Calculated properties

ZrSi2 (Cmcm) (at 12 GPa) was studied in DFT (r2SCAN), where its longest distance from Si to its first shell of neighbours equals 2.891 Å and its change in volume equals -7.736 %.

Within DFT (r2SCAN), orthorhombic InAl5As6 (C222, orthorhombic) (remark: doubtful) is found to have an electron effective mass of 0.33 m_e.

orthorhombic TaWRe2P4 (Fmm2, orthorhombic) was studied in DFT (PBEsol), where its density of states within about 0.2 eV of the Fermi level equals 0.506 states/eV per atom, its shear modulus (Hill average) equals 96.37 GPa, its Young's modulus (Hill average) equals 256.2 GPa, its Poisson's ratio (Hill average) equals 0.329, its longitudinal speed of sound in a polycrystal equals 5.490 km/s and its transverse speed of sound in a polycrystal equals 2.771 km/s.

Within DFT (r2SCAN), Sn3Pb5O12 (P1) is found to have a formation energy of -1.3 eV/atom.

Within AK13, rhombohedral ZrSn2N4 (R3m, rhombohedral) is found to have an electron effective mass of 0.20 m_e.

Within DFT (r2SCAN), VMoSi3Ge (Cm) (+3% biaxial strain in the (100) plane) (remark: without LO-TO splitting) is found to have a highest zone-center phonon of 401 cm-1.

In2GaAlP4 (Amm2) was studied in DFT (r2SCAN) (remark: without LO-TO splitting), where its highest zone-center phonon equals 416 cm-1.

HfNb2Mo (P4/mmm) was studied in PET-OMAD-S (machine-learned potential) (remark: without LO-TO splitting), where its highest zone-center phonon equals 212 cm-1.

Within DFT (r2SCAN), orthorhombic NaAuO2 (Cmcm, orthorhombic) is found to have a formation energy of -0.9 eV/atom.

tetragonal MgSeO4 (I-4, tetragonal) ((001) plane strained biaxially by -0.75%) was studied in DFT (r2SCAN), where its volume equals 18 Å³/atom.

orthorhombic CaLaPdZn2 (Imm2, orthorhombic) ((100) plane strained biaxially by -1.2%) was studied in DFT (PBEsol), where its density of states within about 0.2 eV of the Fermi level equals 0.651 states/eV per atom, its energy relative to the unstrained cell equals 2.131 meV/atom and its mean in-plane stress, positive in tension equals -1.416 GPa.

orthorhombic ordered RbLiMg0.5Zn0.5Se2 (C222, orthorhombic) was studied in SCAN+rVV10, where its formation energy equals -1.4 eV/atom.